Calculated properties

Ce$_3$GeN [Pm-3m]; PBEsol+SOC; net magnetic moment: 0.30 μB/atom
MnAs$_2$O$_6$ [P-31m], up-up-down spin configuration; r2SCAN meta-GGA; net magnetic moment: 0.19 μB/atom